r2SCAN on HSE06 geometries predicts that a C substitutional on O adjacent to a Sn substitutional on In in bixbyite indium oxide [Ia-3] (charge 0, spin 1/2, on the In site with 6 O at a mean 2.18 Å, about C1 symmetry, nucleus: In with 5 O at 2.12 to 2.29 Å and 1 C at 2.40 Å, 2.4 Å from the atom with the most spin) (remark: the isotropic part lacks core polarization) has a Fermi contact hyperfine parameter a of ¹¹⁵In of 366 MHz and an anisotropic ¹¹⁵In hyperfine interaction constant b (A∥ = a + 2b) of 40.8 MHz.